r2SCAN+D4 predicts that CsCuZrS3 [Cmcm] has a volume per atom of 23.8 Å³/atom.